First-principles data

Calculations on low-density a-InGaZnO<sub>4</sub> (ρ = 5.24 g/cm³) (defect-free, melt-quenched sample 1) with r²SCAN ΔSCF (remark: such values missed their lab check; a learned potential made the glass) yield a change in the mean O 1s − In 3d binding energy difference relative to crystalline In<sub>2</sub>O<sub>3</sub> of 0.13 eV, a shift of the average ΔBE (O 1s − Ga 2p) from its value in crystalline β-Ga<sub>2</sub>O<sub>3</sub> of -0.25 eV and a change in the mean O 1s − Zn 2p binding energy difference relative to crystalline ZnO of -0.40 eV.